Computed values

* the aqueous reaction Si(CH3)2(OSiH3)(C(CH3)3) + HF → SiF(CH3)2(C(CH3)3) + SiH3(OH), undissociated molecules at 1 mol/L in pure water, no explicit solvent: ωB97M-V/SMD//B3LYP-D4 (remark: checked against only a few measurements; the continuum hydrates HF too weakly) Gibbs energy of reaction at 25 °C -36.7 kJ/mol, electronic energy of reaction -28.0 kJ/mol